DFT results

Cu7As [Fm-3m] by r2SCAN meta-GGA -> volume-specific absorption cross-section σ_abs/V of a small sphere in H₂O (400–700 nm) 19 μm²/μm³, volume-specific absorption cross-section σ_abs/V of a small sphere in H₂O (700–1350 nm) 2.0 μm²/μm³
HgSnSe [Cmme] by HSE06 hybrid DFT -> calculated energy band gap 0.00 eV
Ba2Sr2Au3 [I213] by r2SCAN meta-GGA -> Fermi-level density of states g(EF) in the presence of SOC 0.64 per eV per atom
NaTcF5 [C2/c] by r2SCAN meta-GGA -> VB1–VB2 splitting in the spin channel of the VBM 0.44 eV
YCu6In6 [Immm] by r2SCAN meta-GGA -> reflectance (λ = 450 nm) 65 %, reflectance (λ = 550 nm) 63 %, reflectance (λ = 633 nm) 59 %, reflectance (λ = 650 nm) 58 %
BaRuGe [P4/nmm] by r2SCAN+rVV10 -> magnitude of the Ru quadrupole coupling constant 83.1 MHz, frequency of the uppermost Ru NQR line 24.9 MHz, EFG Vzz (Ge) -0.08 ×10²¹ V/m², EFG asymmetry parameter η at the Ge site 0.00, magnitude of the Ge quadrupole coupling constant 0.373 MHz, frequency of the uppermost Ge NQR line 0.062 MHz
K2SnI4 [Cmmm] by r2SCAN+rVV10 shifted to the HSE06 gap -> lowest photon energy with direct absorption coefficient α_dir ≥ 1 μm⁻¹ 3.34 eV, calculated absorption onset energy minus bandgap 0.24 eV, lowest photon energy with direct absorption coefficient α_dir ≥ 10 μm⁻¹ 3.73 eV, direct contribution to the absorption coefficient at 589 nm 0.00 per μm, limiting efficiency of a 0.5-micrometre-thick solar cell based on the direct absorption spectrum 1.8 %
Mg2Ni3Sn3 [P63/mcm] by r2SCAN meta-GGA -> interband contribution to ε2 at 3 eV 14, interband contribution to ε2 at 5 eV 7.0
Mg5In2Sn [Immm] by r2SCAN meta-GGA (remark: metallic, and in good metals electrons carry most of the heat) -> bulk/shear modulus ratio 2.02, speed of sound (longitudinal) 4.27 km s⁻¹, shear-wave speed cs 2.33 km s⁻¹, vm 2.60 km s⁻¹, characteristic Debye temperature Θ 274 K, minimum lattice thermal conductivity κ_min 0.62 W/(m K)
Ni2Co3O8 [P-1] by r2SCAN+U -> average Bader charge of Ni 1.42 e, average Bader charge of Co 1.60 e, average Bader charge of O -0.96 e
YMnGe3 [P63/mmc] by r2SCAN meta-GGA -> interband contribution to ε2 at 3 eV 20, interband contribution to ε2 at 5 eV 9.5
La7SbP5 [Cmcm] by r2SCAN+rVV10 -> La 5d electron count per atom (filled states) 2.0, La 4f electron count per atom (filled states) 0.1, normalized first moment of the occupied La 4f projected density of states about EF -2.11 eV, Sb 5s electron count per atom (filled states) 1.5, normalized first moment of the occupied Sb 5s projected density of states about EF -9.21 eV, Sb 5p electron count per atom (filled states) 3.8
ThAl3 [P63/mmc] by r2SCAN meta-GGA -> optical dielectric constant (real part, 633 nm) -6.8, imaginary part of the dielectric constant at a wavelength of 633 nm 32
Fe2O(BO3) warwickite [P21/c] by r2SCAN+U shifted to the HSE06 gap -> static refractive index n(0) 2.14, high-frequency dielectric constant 4.59, refractive index at a wavelength of 589 nm 2.21, optical anisotropy Δn in the long-wavelength limit 0.130, birefringence Δn at 589 nm 0.099, lowest photon energy with direct absorption coefficient α_dir ≥ 1 μm⁻¹ 1.40 eV
Rb2NbCl4F2 [C2/m] by r2SCAN+rVV10 -> net magnetization 0.00 Bohr magnetons per atom
Mg2RhGa6 [P-3m1] by r2SCAN meta-GGA -> interband contribution to ε2 at 3 eV 19, interband contribution to ε2 at 5 eV 6.4
V2MoSe6 [C2/m] by r2SCAN+rVV10 -> average volume per atom 20.6 Å^3/atom
Y2Bi4S9 [P-3c1] by HSE06 hybrid DFT -> calculated lowest direct bandgap 2.16 eV, calculated energy gap including spin-orbit interaction 1.15 eV, calculated smallest direct gap including spin–orbit coupling (SOC) 1.15 eV
SrBiO(BO3) [C2/m] by r2SCAN + spin-orbit coupling -> hole-band spin splitting 0.00 meV, linear-in-k valence-band spin-splitting parameter 0.00 eV Å, conduction band spin-splitting energy 0.00 meV, linear spin-splitting coefficient of the conduction band 0.00 eV Å
ScTiO3 [R-3] by r2SCAN+U -> single-crystal elastic constant C11 333 GPa, single-crystal elastic constant C12 158 GPa, single-crystal elastic constant C13 132 GPa, single-crystal elastic constant C33 262 GPa, single-crystal elastic constant C44 35.9 GPa, single-crystal elastic constant C14 5.7 GPa
Sr2CuN [Cmcm] by r2SCAN meta-GGA -> volume-specific absorption cross-section σ_abs/V of a small sphere in H₂O (400–700 nm) 27 μm²/μm³, volume-specific absorption cross-section σ_abs/V of a small sphere in H₂O (700–1350 nm) 5.0 μm²/μm³
Sr2LaZn6 [P6/mmm] by r2SCAN meta-GGA -> formation energy from the elements -0.28 eV per atom
Li2SrThSe4 [P2/m] by HSE06 hybrid DFT -> calculated lowest direct bandgap 2.35 eV, calculated energy gap including spin-orbit interaction 2.30 eV, calculated smallest direct gap including spin–orbit coupling (SOC) 2.30 eV
Ba4As2O [Cmce] by r2SCAN+rVV10 -> electron density-of-states effective mass 0.42 m₀, effective conduction band density of states (300 K) 6.8e+18 cm⁻³, splitting between the lowest and second-lowest conduction bands 0.45 eV, hole effective mass mp* 0.62 m₀, mdh* 0.78 m₀, effective valence band density of states (300 K) 1.7e+19 cm⁻³